PBE0-D3(BJ)//ωB97X-D3(BJ) gives the gas-phase dissociation AlMe(SMe) → Al(SMe) + CH3 (remark: not checked against measurements) a BDE at 0 K of 1.82 eV.
rev-vdW-DF2//r²SCAN+rVV10 predicts that SiMe3Cl adsorbed on Si(110), with one H on each top Si atom (coverage 0.80 per nm², intact) (remark: not checked against measurements) has an Ead (negative values indicate attraction to the surface) of -0.31 eV.
HSE06 ΔSCF on r²SCAN geometries gives a-InGaZnO₄ (cooling rate 270 K/ps) (defect-free, quenched sample 6) (remark: such values missed their lab check; a learned potential made the glass) an avg. O 1s − In 3d BE separation shift (sample minus In₂O₃ crystal) of 0.16 eV, a shift of the average ΔBE (O 1s − Ga 2p) from its value in crystalline β-Ga₂O₃ of -0.35 eV and an avg. O 1s − Zn 2p BE separation shift (sample minus ZnO crystal) of -0.26 eV.
r²SCAN+rVV10//rev-vdW-DF2 predicts that cyclo-C(CH₂CH₃)(O)CHCHCHCHCH adsorbed on Mo(110) (remark: the same calculation in rev-vdW-DF2 missed its lab check) has a formation energy w.r.t. CH₄(g) + H₂O(g) + H₂(g) of 5.60 eV.
transition-state theory on ωB97M-V//r²SCAN+rVV10 predicts that the reaction O-WF5* + NH3 → O-WF4(NH2)* + HF (co-reactant's ligand exchange; following O-H* + WF6 → O-WF5* + HF; the grafted W is bonded to one O of the surface) on α-cristobalite SiO₂(101) terminated by 4.9 non-geminal single silanol groups per nm² (1.63 nm² cell) (remark: r2SCAN+rVV10 missed its lab check on barriers; a higher saddle may lie on the way; a lower path may exist; the products lie above the transition state) has a log10(k/s⁻¹) from the adsorbed state at 300 °C of 2.2 and a log10(k/s⁻¹) from the adsorbed state at 400 °C of 3.8.
LAK on r²SCAN geometries predicts that a Zn atom (bonded to 4 O; 2.39 Å from the defect) at interstitial H (charge -1; as a hydroxyl; nearest metals Zn at 2.4 Å, Ga at 2.5 Å, Zn at 3.0 Å, In at 3.2 Å and Ga at 3.3 Å) in amorphous In-Ga-Zn oxide (In:Ga:Zn = 4:2:3) (remark: such values missed their lab check; a learned potential made the glass; it may ionize in a larger cell; metals trap two of the electrons, and in HSE06 such forms are almost never as stable as charge +1; includes a lasting rearrangement of the glass) has a ⁶⁷Zn quadrupole coupling C_Q (eQV_zz/h) of 11.9 MHz.
harmonic transition-state theory on RPBE//rev-vdW-DF2 gives the reaction Ti(N(CH3)2)(NH3)* → Ti(HN(CH3)2)(NH2)* on N/Ti-terminated TiN(100) a log10 of the forward rate constant in s⁻¹ at 200 °C of 5.4, a log10 of the forward rate constant in s⁻¹ at 300 °C of 6.8, a log10 of the forward rate constant in s⁻¹ at 400 °C of 7.8 and a log10 of the reverse rate constant in s⁻¹ at 300 °C of 4.9.
PBE0-D3(BJ)/SMD//B3LYP-D4 predicts that the wet-etch step in which aqueous HF cleaves the Si-H bond of SiGeSn (modeled as the cluster Si(SiH₃)(SnH₃)(OH)-H) (3 further explicit waters, etchant at 1 mol/L, associative path) (remark: this method missed its lab check) has a Gibbs energy of activation at 25 °C taken as the largest increase from the reactants or any preceding minimum of 60.5 kJ mol⁻¹ and a log₁₀(k_TST/s⁻¹) per bond (25 °C, [etchant] = 1 M) of 2.2.
r²SCAN gives an In atom (bonded to 5 O; 3.43 Å from the defect) at an O vacancy holding one H (charge -1; as H on metal; the missing O was bonded to 4 Zn; nearest metals Zn at 1.8 Å, Zn at 1.9 Å, Zn at 2.4 Å, Zn at 2.6 Å and Zn at 3.2 Å) in amorphous In-Zn oxide (In:Zn = 1:5) (remark: such values missed their lab check, which had only other elements; a learned potential made the glass; it may ionize in a larger cell; metals trap two of the electrons, and in HSE06 such forms are almost never as stable as charge +1) a QCC C_Q for In-115 of 111 MHz and an asymmetry ηQ of the quadrupole coupling tensor of 0.37.
a collision-limit estimate on PBE0-D3(BJ) predicts that the gas-phase reaction NbF4(OtBu) → NbF4 + OtBu (remark: not checked against measurements) has an upper limit of log10 k∞ (k∞ in s⁻¹) at 200 °C of -23.0, an upper limit of log10 k∞ (k∞ in s⁻¹) at 300 °C of -15.5 and an upper limit of log10 k∞ (k∞ in s⁻¹) at 400 °C of -10.3.
ωB97X-D3(BJ) predicts that gaseous MoMeCl5 (name: pentachloro(methyl)molybdenum) has a zero point energy (ZPE) of 1.217 eV.
transition-state theory on optB88-vdW//r²SCAN+rVV10 predicts that bis(cyclopentadienyl)ruthenium adsorbed on (0001) face of ruthenium with atomic oxygen adsorbed in one of every four hcp hollows (2×2 periodicity) (1.01 nm² cell) (remark: not checked against measurements) has an activation energy for molecular desorption from the Arrhenius equation at 250 °C of 0.91 eV, a log10 k_des (k_des in s⁻¹) for desorption of the intact molecule at 150 °C of 5.9, a log10 k_des (k_des in s⁻¹) for desorption of the intact molecule at 250 °C of 8.0, a log10 k_des (k_des in s⁻¹) for desorption of the intact molecule at 350 °C of 9.3 and a log10 k_des (k_des in s⁻¹) for desorption of the intact molecule at 450 °C of 10.3.
r²SCAN+rVV10 gives the reaction N-H* + AlEt3 → N-AlEt2* + C2H6 (first ligand exchange) on NH₂/NH-terminated β-Si₃N₄(0001) (6.0 NH₂ nm⁻², 6.0 NH nm⁻²) (1.50 nm² cell) (remark: not checked against measurements) a reactant adsorption energy (negative if bound) of -1.63 eV, a reaction energy ΔE, separated reactants → separated products of -1.38 eV, an energy of the separated products relative to the separated reactants, at the best site found of -2.06 eV, a reaction energy excluding product desorption (separated reactants to adsorbed products) of -1.70 eV and an energy of desorption of the gaseous product of 0.32 eV.
r²SCAN predicts that B3-type Ga₀.₇₅Sc₀.₂₅N with B at 16.7% cation-site occupancy (stress-free, one quasi-random Ga28Sc12B8N48 cell) (remark: not checked against measurements) has a lattice constant a of 4.479 Å.
a collision-limit estimate on ωB97M(2)//PBE0-D3(BJ) with Lindemann falloff gives the gas-phase reaction Al(dmap)I2 → Al(CH3NCH2CH(CH3)O)I2 + CH3 (dmap: 1-dimethylamino-2-propoxide) (remark: not checked against measurements) a log k upper limit (base 10, k in s⁻¹) at 300 °C and 100 Pa N₂ of -10.8.
harmonic transition-state theory on rev-vdW-DF2 predicts that the reaction Mo(CH3NCH2)(N(CH3)2)3* → Mo(N(CH3)2)3* + CH3NCH2* on Si-terminated Mo3Si(110) (remark: this method missed its lab check on barriers) has a log10 of the forward rate constant in s⁻¹ at 200 °C of 9.9, a log10 of the forward rate constant in s⁻¹ at 300 °C of 10.5, a log10 of the forward rate constant in s⁻¹ at 400 °C of 10.9 and a 300 °C reverse rate constant per site at unit coverages, log10(k/s⁻¹) of 2.8.
HSE06 + Boltzmann transport with a constant mean free path predicts that CsCl-type LiAg in Pm-3m (r2SCAN structure) (remark: the same calculation in r2SCAN missed its lab check) has an ordinary low-field Hall coefficient RH at 295 K (negative for electrons) of -1.18 ×10⁻¹⁰ m³/C.
rev-vdW-DF2//r²SCAN+rVV10 gives the reaction In(CH3)3(g) → In(CH3)2* + CH3* (dissociative adsorption; In(CH3)2 goes to the As atom and CH3 to the Ga atom) at two top atoms that surface each other across a trough (bare Ga and bare As) on clean GaAs(110) (1.35 nm² cell) (remark: not checked against measurements) an energy of reaction, from isolated reactants to product of -1.19 eV.
HSE06 predicts that the (Ca(Ga) + V(N)) complex in wurtzite GaN in P6₃mc (net spin 0 μB at charge +2 and 1 μB at charge +1) has a (+2/+1) double donor level above the valence band of 0.90 eV and a (+2/+1) double donor level below the conduction band of 2.32 eV.
rev-vdW-DF2 predicts that the band of the C-C stretch of CH3 bonded to C (one mode per cell) at the reacting site after the step O-H* + Hf(MeCp)2Me(OMe) → O-Hf(MeCp)2(OMe)* + CH4 on hydroxylated α-Al2O3(0001), with 15.3 bridging OH per nm² (1.4 nm² cell) (remark: such values missed their lab check in r2SCAN+rVV10; the product may have lower forms) has a harmonic frequency ω of 628 cm-1.
optB88-vdW//rev-vdW-DF2 gives the reaction RhCl(PF3)* → Rh(PF3)* + Cl* on Rh(111) (remark: the same calculation in rev-vdW-DF2 missed its lab check) an Ea from the adsorbed reactant of 0.39 eV.
r²SCAN predicts that HfO₂ (polar orthorhombic Pca2₁) doped with Ca on 3.12% of the cation sublattice and charge-balanced by vacancies on 1.56% of O sites ((111) film at +2% biaxial strain, one quasi-random Hf31CaO63 cell, single domain, axis 1 the long one and 3 along the polarization as counted from fluorite) (remark: not checked against measurements) has an elastic stiffness constant C44 of 82 GPa, an elastic stiffness constant C55 of 61 GPa and an elastic stiffness constant C66 of 103 GPa.
PBEsol + Boltzmann transport with a constant relaxation time gives the yttrium rhodium silicide YRh₂Si in P6₃/mmc (r2SCAN structure) (remark: the same calculation in r2SCAN missed its lab check on Hall coefficients for a constant mean free path; a component's sign depends on the scattering that is assumed; so anisotropic that a polycrystal's value can lie far from the mean) a normal Hall coefficient at 295 K (low field along a, negative for n-type conduction) of 3.67 ×10⁻¹⁰ m³/C, an ordinary weak-field Hall coefficient at 295 K with the field along the c axis (negative for electron-like carriers) of 9.43 ×10⁻¹⁰ m³/C and a direction-averaged initial slope dρ_H/dB of the ordinary Hall resistivity at 295 K (negative if electron-like) of 5.59 ×10⁻¹⁰ m³/C.
DD-r²SCAN gives the (N(O) + N(O)) complex in anatase (TiO₂) (in its lowest form at each charge) (remark: the pair may not be bound; not checked against measurements) a lowest principal value of the force dipole tensor at defect charge q = -2, Fermi level at the top of the valence band (positive when it dilates the crystal) of 1.7 eV, a middle principal elastic dipole moment at charge -2, Fermi level at VBM (sign convention: positive expands the crystal) of 10.1 eV and a most positive principal value of the elastic dipole tensor for charge state -2, Fermi level pinned at the VBM (positive for an expansive defect) of 10.3 eV.